| formula | symmetry | method | lowest Γ-point phonon frequency excluding acoustic modes (imaginary reported as negative) [cm-1] |
|---|---|---|---|
| L12 TiPd3 | Pm-3m, No. 221 | SevenNet-l3i5 (machine-learned potential) | 48.82 |